[GW (G₀W₀@r2SCAN)] Ga7As5Sb2 (space group P1): theoretical largest Eg near the Fermi energy = 0.945 eV, theoretical ε(lowest unoccupied) − ε(highest occupied) = 0.945 eV
[hybrid DFT (HSE06)] alpha-KB3H8, Ga_B (4-fold site), 1 in 12: theoretical largest Eg near the Fermi energy = 7.099 eV, theoretical ε(lowest unoccupied) − ε(highest occupied) = 7.099 eV
[hybrid DFT (HSE06)] Sn3Si4Ge7 (space group R3), As_Ge (site 2 of 3), 1 in 14: theoretical largest Eg near the Fermi energy = 0.652 eV, theoretical ε(lowest unoccupied) − ε(highest occupied) = 0.000 eV
[PBE0] Ta3TeI7 (space group P6_3mc): theoretical largest Eg near the Fermi energy = 1.918 eV, theoretical ε(lowest unoccupied) − ε(highest occupied) = 1.918 eV